Task: estimate the DFT-r2SCAN result for KSr2Ir6Si6 (Fmmm).
Answer: ΔHf -0.8 eV/atom

Task: estimate the DFT-HSE06 result for Sc2Cr2GeO11 (R-3).
Answer: calculated bandgap 3.2 eV

Task: estimate the DFT-HSE06 result for CaSn3F12 (P21).
Answer: calculated lowest direct bandgap 4.94 eV and calculated fundamental gap including spin–orbit effects 4.87 eV

Task: estimate the DFT-r2SCAN result for ErIr3B (Pm-3m).
Answer: bulk modulus B0 244 GPa

Task: estimate the r2SCAN+rVV10 result for BaLa3Ac2Sb2Te4 (P4/mmm).
Answer: shear modulus 28 GPa and modulus of elasticity 71 GPa

Q: What does DFT-HSE06 give for CsNd2CuSe3S (Cmcm) (remark: 4f levels left out)?
A: The calculated bandgap is 1.8 eV.

Q: What does DFT-HSE06 give for ThP2O7 (P21)?
A: The calculated lowest direct bandgap is 7.32 eV and the calculated fundamental gap including spin–orbit effects is 7.30 eV.

Task: estimate the DFT-r2SCAN result for Ti3V2Ru2 (R-3m).
Answer: volume 14 Å^3/atom

Task: estimate the RPA, on RPBE's structures result for ScNiC2 (001) (P4/nmm) (sites: 1).
Answer: hydrogen adsorption energy in the random phase approximation -0.08 eV, E_ads^RPA(CO) -0.18 eV and E_ads(H) − E_ads(CO) (RPA) 0.10 eV

Task: estimate the DFT-r2SCAN result for CoOsAl2 (Fm-3m).
Answer: rms electron velocity at the Fermi level 7.14 10⁵ m/s, Drude plasma frequency for E ∥ a 5.33 eV, intraband plasma frequency for b-axis polarisation 5.33 eV and ωp (E ∥ c) 5.33 eV

Q: What does r2SCAN+rVV10 give for Tl2CuTaTe4 (C2/c)?
A: The total magnetic moment per atom is 0.0 μB per atom.

Task: estimate the DFT-r2SCAN result for TiCoZn2 (001) (I4/mmm) (remark: perhaps lowered by a distortion).
Answer: surface energy 1.7 J/m^2